Calculated properties

2H-NbLiS₂ / DFT-HSE06 / computed least direct gap: 1.95 eV
Na₂RbB₃O₆ (C2/c) / DFT-r2SCAN / density: 2.76 g/cm³ / energy above competing phases: 33 meV/atom / cohesive energy: 5.61 eV/atom
MgPbO₃ (R3̄) / DFT-HSE06 / formation energy: -1.56 eV per atom
Ca₃SbH₉B₂ (P2₁), gap: HSE06, wavelength: 589, thickness: 500 / r2SCAN with independent particles and HSE06's gap / spread of the onset of absorption between polarisations: 0.19 eV / absorption coefficient at 589 nm: 0.00 per μm / limiting solar efficiency of a film 500 nm thick: 8.0 % / electronic permittivity by independent particles: 4.61
LaLuAl2O6 (Pmn21) / DFT-r2SCAN / density: 7.34 g/cm³ / cohesive energy: 6.82 eV/atom
SnIn₂Ca (I4/mmm) / r2SCAN, for the best-conducting or the mean polarisation / energy of the lowest plasmon for the best-conducting or the mean polarisation: 11.96 eV
Bi₃Ba (Pm3̄m) / DFT-r2SCAN / computed band gap: 0.00 eV
Cu₂SmLiP₂ (P3̄m1) / DFT-r2SCAN / volume: 15.4 Å³ per atom
NaTi2N3 (I4/mmm) / DFT-HSE06 / computed least direct gap: 1.83 eV
Li4ZnO3 (I-4m2) / the Wannier-Mott model (on r2SCAN's masses and permittivity) / binding energy of the exciton by the Wannier-Mott model: 0.570 eV / radius of the exciton by the Wannier-Mott model: 4.0 Å
PbTlSe₂ (P4/mmm) / DFT-r2SCAN / formation energy: -0.49 eV per atom
silver bismuth sulfide (AgBiS₂) (Fd3̄m) / r2SCAN+D4, averaged at 300 K / mean hole mass: 0.45 mₑ
NaMgH3 (R-3c) / r2SCAN+rVV10 / magnetic moment: 0.00 μB per atom
potassium hexachloroplumbate (K₂PbCl₆) (P3̄1m) / r2SCAN+rVV10 / volume: 31.5 Å³ per atom
Li21Nb3Cu2Te4 (P4/nmm), no spin / DFT-r2SCAN / volume: 20.7 Å³ per atom
SrAu3Ge (P4/nmm) / DFT-r2SCAN / highest vibration at Γ, without the longitudinal shift: 228 cm⁻¹ / lowest optical vibration: 20 cm⁻¹ / frequency of Sr in step with its own copies: 95 cm⁻¹
SnPd₆MgB (P4/nmm) / a learned potential, quasi-harmonic to first order, on a structure that the potential relaxed and DFT didn't / mean linear thermal expansion at 300 K by a learned potential: 11.3 10⁻⁶/K / mean linear thermal expansion from 300 to 1000 K by a learned potential: 11.9 10⁻⁶/K / mean Grüneisen parameter at 300 K by a learned potential: 2.15 / thermal pressure coefficient at 300 K by a learned potential: 5.58 MPa/K / thermal expansion along a at 300 K by a learned potential: 11.5 10⁻⁶/K / thermal expansion along b at 300 K by a learned potential: 11.5 10⁻⁶/K
CaIr2Si2 (I4/mmm) / r2SCAN+rVV10 / magnetic moment: 0.00 μB per atom
TaCuLi₂Se₄ (P4̄2m), temperature: 600, doping: 20 / scattering in proportion to the density of states in r2SCAN with spin-orbit coupling / Seebeck coefficient with 10²⁰ electrons per cm³ at 600 K, with scattering in proportion to the density of states: -148 μV/K / Seebeck coefficient with 10²⁰ holes per cm³ at 600 K, with scattering in proportion to the density of states: 304 μV/K
ZnCaSi (P6₃/mmc) / linear response in PBEsol / electron-phonon coupling λ: 0.19
PbInPd (F4̄3m) / DFT-r2SCAN / computed band gap: 0.00 eV
RbHgGeF6 (C2/m) / DFT-HSE06 / computed band gap: 4.16 eV
RhLaH₅ (Immm) / r2SCAN+rVV10 / volume: 9.6 Å³ per atom
HBO2 (Cc) / DFT-HSE06 / computed least direct gap: 9.52 eV
dzharkenite (iron diselenide) / DFT-r2SCAN / static dielectric constant: 21.9
Zr₂Ba₃Se₃S₄ (I4/mmm) / r2SCAN+rVV10 / lowest optical vibration: 34 cm⁻¹ / highest vibration at Γ, with the longitudinal shift: 423 cm⁻¹
ScHoB₄ (P6/mmm) / DFT-r2SCAN / density: 6.40 g/cm³ / energy above competing phases: 13 meV/atom / states at Fermi level: 0.29 per eV per atom
Pb₂Cs₂O₃ (Pmmn) / r2SCAN+rVV10 / volume: 26.2 Å³ per atom
PbRh₂Y (Fm3̄m) / DFT-r2SCAN / density: 11.10 g/cm³ / energy above competing phases: 16 meV/atom / cohesive energy: 5.06 eV/atom / states at Fermi level: 0.46 per eV per atom
IrMo₂B₂ (Immm) / anisotropic Eliashberg theory in r2SCAN / superconducting temperature by anisotropic Eliashberg theory in r2SCAN: 3.0 K
Sb₂SeS₂ (R3m) / r2SCAN+rVV10 / density: 5.09 g/cm³ / energy above competing phases: 50 meV/atom / cohesive energy: 3.15 eV/atom
K3Cu3Bi2 (R-3m) / r2SCAN+rVV10 / electron effective mass: 0.35 electron masses